Computed values

r2SCAN gives ZrMn<sub>2</sub> (#139) a V/N of 14 A^3/atom.

r²SCAN+rVV10 gives WPtS<sub>3</sub>Te (#156) a V/N of 21 A^3/atom.

r2SCAN predicts that GeSi7 (I-42m) has a V/N of 20 A^3/atom.

rev-vdW-DF2 predicts that ordered Lu<sub>2</sub>Se<sub>1.5</sub>S<sub>1.5</sub> (#26) has a calculated direct band gap of 0.745 eV.

PBEsol predicts that TiPt6Pd (P4/mmm) (at 15 GPa) has a calculated E<sub>gap</sub> of 0.0 eV.

PET-OMat-S (machine-learned potential) gives Mg<sub>2</sub>Sc<sub>2</sub>Cu<sub>3</sub>Zn (#115) a bulk modulus B<sub>0</sub> of 74 GPa.

vdW-DF-cx predicts that monoclinic wolframite-type cupric tungstate (#13) ((010) biaxial strain, ε = +2%) (remark: not the ground state; doubtful: the run may have ended in a false, metastable or unconverged electronic or spin state) has a calculated E<sub>gap</sub> of 0.0 eV. In experiments on unstrained CuWO4 (P-1), the band gap is 2.3 eV.

HSE06 predicts that CaZnCu (P4/nmm) has a D(E) averaged from about 0.2 eV below to about 0.2 eV above E<sub>F</sub> of 0.462 states/eV per atom.

HSE06 gives CuAl2-type CuIn<sub>2</sub> a lowest zone-centre optic mode frequency (negative when imaginary) of 68.50 cm-1.

HSE06 predicts that ordered InP<sub>0.4</sub>Sb<sub>0.6</sub> (#160) has a calculated E<sub>gap</sub> of 0.0 eV.

MS1 gives NaBaScWO<sub>6</sub> (#216) (remark: doubtful) an electron effective mass m* of 0.66 m0.

HSE06 predicts that CV2 (P-3m1) (+3% uniaxial strain along [0001], other dimensions held) has a lowest zone-centre optic mode frequency (negative when imaginary) of 192.3 cm-1.

PET-OMAD-S+D3(BJ) (machine-learned potential) gives Hf<sub>2</sub>TiSe<sub>3</sub>S<sub>3</sub> (#1) (remark: without LO-TO splitting) a highest-frequency Γ mode without LO–TO splitting of 328 cm-1.

r²SCAN+D3(BJ) gives La2OS2 (P4/nmm) a theoretical density of 4.963 g cm⁻³, a mean nearest-neighbour distance of 2.580 Å, an a-axis length of 4.092 Å, a unit-cell edge length c of 14.30 Å and a first-shell ⟨d⟩ at the La site of 2.652 Å.

N12 predicts that HgPbS<sub>2</sub> (#115) has a lowest zone-centre optic mode frequency (negative when imaginary) of 30.25 cm-1.

HSE06 predicts that RbBeP (#187) has a Debye characteristic temperature from elastic data of 388.8 K.

PBEsol gives Ga<sub>2</sub>Al<sub>4</sub>N<sub>5</sub>P (#156) a lowest zone-centre optic mode frequency (negative when imaginary) of 68.61 cm-1.

HSE06 predicts that HfNb<sub>2</sub>Au<sub>9</sub> (#164) (remark: doubtful: a missing or small moment may come from starting with too little spin, or none) has an E<sub>f</sub> of 0.2 eV atom⁻¹.

HSE06 gives Pb<sub>2</sub>CdTeO<sub>6</sub> (#225) an E<sub>f</sub> of -1.1 eV atom⁻¹.

LDA predicts that GeMoTe<sub>3</sub> (#148) (remark: doubtful: it includes the strain energy of another functional's geometry) has an E<sub>f</sub> of 0.2 eV atom⁻¹.

r2SCAN predicts that Cu<sub>3</sub>ZnGa<sub>2</sub> (#123) has a theoretical density of 8.407 g cm⁻³, a mean nearest-neighbour distance of 2.568 Å, an a-axis length of 3.064 Å, a unit-cell edge length c of 8.319 Å and a ⟨d<sub>NN</sub>⟩ (Cu site, 8-fold coordination) of 2.572 Å.

HSE06 predicts that SrZn2GeP (I4mm) has a calculated E<sub>gap</sub> of 0.0 eV.

rVV10 predicts that HgGaI4 (P-1) has a bulk modulus B<sub>0</sub> of 14 GPa.

r2SCAN predicts that CaLaAg<sub>2</sub>As<sub>2</sub> (#164) (in the CaLaPd<sub>2</sub>As<sub>2</sub> lattice) has a ρ<sub>0λ</sub> along c of 62.47 10⁻¹⁶ Ω m².

HSE06 predicts that Ti<sub>4</sub>Al<sub>3</sub> (#191) has an E<sub>f</sub> of -0.4 eV atom⁻¹.

PBEsol gives ZrZn2Si (P4/mmm) (remark: without LO-TO splitting) a highest-frequency Γ mode without LO–TO splitting of 323 cm-1.

HSE06 predicts that Mg5PdIn (P4/mmm) has a bulk modulus B<sub>0</sub> of 50 GPa.

r2SCAN gives cesium metaniobate (#160) (remark: without LO-TO splitting) a highest-frequency Γ mode without LO–TO splitting of 682 cm-1.

MS-PBEl gives CaLa2Zn (P4/mmm) (+0.8% biaxial strain in the (100) plane) a D(E) averaged from about 0.2 eV below to about 0.2 eV above E<sub>F</sub> of 1.074 states/eV per atom, a Fermi velocity averaged over the Fermi surface of 2.482 10⁵ m/s, a strain energy per atom of 0.473 meV atom⁻¹ and a mean in-plane stress (negative in compression) of 0.365 GPa.

BEEF-vdW gives Fe<sub>3</sub>Al<sub>2</sub>Pb (#187) a V/N of 17 A^3/atom.

PBEsol predicts that Sc<sub>2</sub>Zn (#139) (in the Hf<sub>2</sub>Zn lattice) has a basal-plane ρλ of 14.27 10⁻¹⁶ Ω m² and a ρ<sub>0λ</sub> along c of 13.52 10⁻¹⁶ Ω m².

HSE06 predicts that Cs<sub>2</sub>Na<sub>2</sub>HfTe<sub>4</sub> (#21) has an E<sub>f</sub> of -1.1 eV atom⁻¹.